First-principles data

Within r2SCAN, Ag6GeO8Se in I4_1/amd is found to have a r.m.s. amplitude of thermal vibration of Ag along the c-axis at T = 298 K of 0.119 Å, a u_rms of Ag perpendicular to c at 298 K of 0.119 Å, a r.m.s. amplitude of thermal vibration of Ge along the c-axis at T = 298 K of 0.089 Å, a u_rms of Ge perpendicular to c at 298 K of 0.088 Å, a r.m.s. amplitude of thermal vibration of Se along the c-axis at T = 298 K of 0.093 Å and a u_rms of Se perpendicular to c at 298 K of 0.091 Å. V3Ba5O12Cl apatite was studied in r2SCAN, where its r.m.s. amplitude of thermal vibration of Cl along the c-axis at T = 298 K equals 0.128 Å and its u_rms of Cl perpendicular to c at 298 K equals 0.117 Å. Na5OsO6 in C2/m was studied in r2SCAN, where its rms displacement of O along the a axis at 298 K equals 0.084 Å, its u_rms(O) along b at 298 K equals 0.083 Å and its r.m.s. amplitude of thermal vibration of O along the c-axis at T = 298 K equals 0.085 Å. Within r2SCAN+U, Sr2Mn3(HPO4)2(PO4)2 in P21/c is found to have an rms displacement of H along the a axis at 298 K of 0.134 Å, a u_rms(H) along b at 298 K of 0.160 Å, a r.m.s. amplitude of thermal vibration of H along the c-axis at T = 298 K of 0.139 Å, an rms displacement of P along the a axis at 298 K of 0.079 Å, a u_rms(P) along b at 298 K of 0.084 Å and a r.m.s. amplitude of thermal vibration of P along the c-axis at T = 298 K of 0.072 Å. PdGeSe3 in C2/m was studied in r2SCAN+rVV10, where its rms displacement of Se along the a axis at 298 K equals 0.151 Å, its u_rms(Se) along b at 298 K equals 0.094 Å and its r.m.s. amplitude of thermal vibration of Se along the c-axis at T = 298 K equals 0.119 Å. TlBi2Cl7 in P-1 was studied in r2SCAN+rVV10, where its rms displacement of Cl along the a axis at 298 K equals 0.184 Å, its u_rms(Cl) along b at 298 K equals 0.177 Å and its r.m.s. amplitude of thermal vibration of Cl along the c-axis at T = 298 K equals 0.181 Å. YMnSi in P4/nmm was studied in r2SCAN, where its r.m.s. amplitude of thermal vibration of Y along the c-axis at T = 298 K equals 0.072 Å, its u_rms of Y perpendicular to c at 298 K equals 0.072 Å, its r.m.s. amplitude of thermal vibration of Mn along the c-axis at T = 298 K equals 0.072 Å, its u_rms of Mn perpendicular to c at 298 K equals 0.078 Å, its r.m.s. amplitude of thermal vibration of Si along the c-axis at T = 298 K equals 0.084 Å and its u_rms of Si perpendicular to c at 298 K equals 0.073 Å. TiCrNiS4 in Imma was studied in r2SCAN, where its rms displacement of Ti along the a axis at 298 K equals 0.110 Å, its u_rms(Ti) along b at 298 K equals 0.088 Å, its r.m.s. amplitude of thermal vibration of Ti along the c-axis at T = 298 K equals 0.100 Å, its rms displacement of S along the a axis at 298 K equals 0.080 Å, its u_rms(S) along b at 298 K equals 0.078 Å and its r.m.s. amplitude of thermal vibration of S along the c-axis at T = 298 K equals 0.084 Å. CmCl3 in P6_3/m was studied in r2SCAN, where its rms vibrational amplitude of curium parallel to c at 298 K equals 0.087 Å, its rms displacement of Cm perpendicular to c at 298 K equals 0.101 Å, its r.m.s. amplitude of thermal vibration of Cl along the c-axis at T = 298 K equals 0.106 Å and its u_rms of Cl perpendicular to c at 298 K equals 0.109 Å. Within r2SCAN, GeIrTe in P2_1/c is found to have an rms displacement of Te along the a axis at 298 K of 0.061 Å, a u_rms(Te) along b at 298 K of 0.059 Å and a r.m.s. amplitude of thermal vibration of Te along the c-axis at T = 298 K of 0.061 Å. Within r2SCAN, UBaO4 in Pbcm is found to have an rms displacement of Ba along the a axis at 298 K of 0.094 Å, a u_rms(Ba) along b at 298 K of 0.091 Å, a r.m.s. amplitude of thermal vibration of Ba along the c-axis at T = 298 K of 0.093 Å, an rms displacement of U along the a axis at 298 K of 0.069 Å, a u_rms(U) along b at 298 K of 0.063 Å and a r.m.s. amplitude of thermal vibration of U along the c-axis at T = 298 K of 0.060 Å. Within r2SCAN+rVV10, Au3CsS2 in P-3m1 is found to have a r.m.s. amplitude of thermal vibration of Cs along the c-axis at T = 298 K of 0.184 Å, a u_rms of Cs perpendicular to c at 298 K of 0.183 Å, a r.m.s. amplitude of thermal vibration of Au along the c-axis at T = 298 K of 0.175 Å, a u_rms of Au perpendicular to c at 298 K of 0.169 Å, a r.m.s. amplitude of thermal vibration of S along the c-axis at T = 298 K of 0.172 Å and a u_rms of S perpendicular to c at 298 K of 0.180 Å. Within r2SCAN, Cr3NiMg2S8 in R-3m is found to have a r.m.s. amplitude of thermal vibration of Mg along the c-axis at T = 298 K of 0.093 Å, a u_rms of Mg perpendicular to c at 298 K of 0.100 Å, a r.m.s. amplitude of thermal vibration of Ni along the c-axis at T = 298 K of 0.078 Å, a u_rms of Ni perpendicular to c at 298 K of 0.081 Å, a r.m.s. amplitude of thermal vibration of Cr along the c-axis at T = 298 K of 0.081 Å and a u_rms of Cr perpendicular to c at 298 K of 0.083 Å. Within r2SCAN, IrMgLa2O6 in P2_1/c is found to have an rms displacement of La along the a axis at 298 K of 0.074 Å, a u_rms(La) along b at 298 K of 0.077 Å, a r.m.s. amplitude of thermal vibration of La along the c-axis at T = 298 K of 0.075 Å, an rms displacement of Mg along the a axis at 298 K of 0.067 Å, a u_rms(Mg) along b at 298 K of 0.069 Å and a r.m.s. amplitude of thermal vibration of Mg along the c-axis at T = 298 K of 0.068 Å. Within r2SCAN, RhAuS2 in R-3m is found to have a r.m.s. amplitude of thermal vibration of Au along the c-axis at T = 298 K of 0.070 Å, a u_rms of Au perpendicular to c at 298 K of 0.147 Å, a r.m.s. amplitude of thermal vibration of Rh along the c-axis at T = 298 K of 0.066 Å, a u_rms of Rh perpendicular to c at 298 K of 0.066 Å, a r.m.s. amplitude of thermal vibration of S along the c-axis at T = 298 K of 0.069 Å and a u_rms of S perpendicular to c at 298 K of 0.078 Å. InCuSiSe4 in I-4 was studied in r2SCAN+rVV10, where its r.m.s. amplitude of thermal vibration of Cu along the c-axis at T = 298 K equals 0.130 Å, its u_rms of Cu perpendicular to c at 298 K equals 0.136 Å, its r.m.s. amplitude of thermal vibration of In along the c-axis at T = 298 K equals 0.118 Å, its u_rms of In perpendicular to c at 298 K equals 0.108 Å, its r.m.s. amplitude of thermal vibration of Si along the c-axis at T = 298 K equals 0.096 Å and its u_rms of Si perpendicular to c at 298 K equals 0.105 Å.